DFT results

We ran transition-state theory on rev-vdW-DF2//r2SCAN+rVV10 on the etch step (*Si)2(*SiF)SiF + ClF(g) → (*Si)(*SiF)SiF2 + *SiCl (ClF breaking the Si-Si back bond) on (2×1) Si(100) with one fluorine atom chemisorbed on each atom of the surface dimers (1.18 nm² cell) (remark: r2SCAN+rVV10 missed its lab check on barriers; a lower path may exist) and found that its log10 of the rate of crossing the barrier in s⁻¹ (from the gas at 1 Torr, per free site, 25 °C) is 2.7, its log10 of the rate of crossing the barrier in s⁻¹ (from the gas at 1 Torr, per free site, 250 °C) is 2.8, its log10 of the rate of crossing the barrier in s⁻¹ (from the gas at 1 Torr, per free site, 600 °C) is 3.0, its log10 of the rate constant of crossing the barrier in s⁻¹ (from the adsorbed state, 25 °C) is 8.9, its log10 of the rate constant of crossing the barrier in s⁻¹ (from the adsorbed state, 250 °C) is 10.6 and its log10 of the rate constant of crossing the barrier in s⁻¹ (from the adsorbed state, 600 °C) is 11.5.